Simulation summary

Task: estimate the DFT-HSE06 result for a substitutional As impurity at the Se site in rhombohedral Mg₄SeTe₃ (R3m, rhombohedral) (substitution level 1/4) (remark: doubtful: it includes the strain energy of another functional's geometry).
Answer: substitution energy E_sub 2.79 eV

Task: estimate the DFT-r2SCAN result for a substitutional S impurity at the Te site (next to 6 Sn) in rhombohedral SnPbSeTe (R3̄m, rhombohedral) (substitution level 1/8) (remark: doubtful: the cells may differ in a second way, such as a distortion that only some of them made, so their differences needn't come from the stated change).
Answer: substitution energy E_sub -0.27 eV

Task: estimate the SOGGA result for a substitutional Ru impurity at the Ga site in L12 GaFe₃ (substitution level 1/8) (remark: doubtful).
Answer: substitution energy E_sub 1.65 eV

Task: estimate the PET-OMAD-S+D3(BJ) (machine-learned potential) result for a substitutional Li impurity at the Hg site (site 3 of 3) in triclinic Zn₂Hg₃Cd₂Te₇ (P1, triclinic) (substitution level 1/6).
Answer: substitution energy E_sub -1.05 eV

Task: estimate the AM05 result for a substitutional Ca impurity at the Mg site (next to 1 Mg, 9 Ni, 3 Rh and 3 Y) in monoclinic Ni₇RhYMg₃ (Cm, monoclinic) (substitution level 1/9) (remark: doubtful: it includes the strain energy of another functional's geometry).
Answer: substitution energy E_sub 0.17 eV

Q: What does PET-MAD-S 1.6+D3(BJ) (machine-learned potential) give for Sn substituting for In in SrIn2P2 (R-3m) (1 in 14)?
A: The substitution energy E_sub is 0.72 eV.

Q: What does DFT-r2SCAN give for a substitutional In impurity at the Tl site in monoclinic TlSbP₂S₆ (P2₁, monoclinic) (substitution level 1/4)?
A: The substitution energy E_sub is 0.49 eV.

Task: estimate the SCAN+rVV10 result for a substitutional Ta impurity at the Ti site in tetragonal In₂Rh₃Ti (P4/mmm, tetragonal) (substitution level 1/4) (remark: doubtful: it includes the strain energy of another functional's geometry).
Answer: substitution energy E_sub 1.00 eV

Task: estimate the r²SCAN+rVV10 result for a substitutional Sn impurity at the Ga site (6-fold site) in orthorhombic Ga₂GeO₅ (Pnnm, orthorhombic) (substitution level 1/8) (remark: doubtful: it includes the strain energy of another functional's geometry).
Answer: substitution energy E_sub 2.43 eV

Task: estimate the DFT-PBEsol result for Se substituting for As in Al4P2AsSb (Amm2) (1 in 6) (remark: doubtful).
Answer: substitution energy E_sub 0.07 eV

Task: estimate the SCAN result for a substitutional O impurity at the C site in cubic Al₂Ta₃C (P4₁32, cubic) (substitution level 1/4) (remark: doubtful: it includes the strain energy of another functional's geometry).
Answer: substitution energy E_sub -2.18 eV

Task: estimate the DFT-HSE06 result for Ni substituting for Rh in NbRhAs2 (Pnma) (1 in 8).
Answer: substitution energy E_sub 0.56 eV

Task: estimate the PET-OMAD-S (machine-learned potential) result for a substitutional Mo impurity at the Zr site (5-fold site) in triclinic Zr₄N₃ (P1̄, triclinic) (substitution level 1/16).
Answer: substitution energy E_sub 3.06 eV

Q: What does MACE-MPA-0 (machine-learned potential) give for a substitutional Na impurity at the Hf site in monoclinic HfTe₃ (P2₁/m, monoclinic) (substitution level 1/8) (remark: doubtful: it includes the strain energy of another functional's geometry)?
A: The substitution energy E_sub is 2.11 eV.

Q: What does PET-OMat-S (machine-learned potential) give for a substitutional Si impurity at the Al site in hexagonal AlW₂TiC₂ (P6₃/mmc, hexagonal) (substitution level 1/8)?
A: The substitution energy E_sub is 0.38 eV.

Task: estimate the DFT-r2SCAN result for a substitutional Nb impurity at the Ti site in cubic Cr₄TaTi (F4̄3m, cubic) (substitution level 1/4).
Answer: substitution energy E_sub 0.28 eV